Within DFT (r2SCAN), Hg2Ca in P6/mmm is found to have a bulk elastic modulus of 46 GPa.
Within DFT (r2SCAN), CoTaB in Pnma (nonmagnetic calculation) is found to have a bulk elastic modulus of 302 GPa.
Eu2RhPd2Si3 in Amm2 was studied in DFT (r2SCAN), where its bulk elastic modulus equals 104 GPa.
Li4CaAs2 in R-3m was studied in r2SCAN+rVV10, where its bulk elastic modulus equals 43 GPa.
Within DFT (r2SCAN), AuHf in P4/nmm is found to have a bulk elastic modulus of 153 GPa.
Cd5V2TiB4 in P-6m2 was studied in DFT (r2SCAN), where its bulk elastic modulus equals 113 GPa.
Cr2SiB2 in P63/mmc (nonmagnetic calculation) was studied in DFT (r2SCAN), where its bulk elastic modulus equals 253 GPa.
Within r2SCAN+U, NiMnO4H2 in P21 is found to have a bulk elastic modulus of 164 GPa.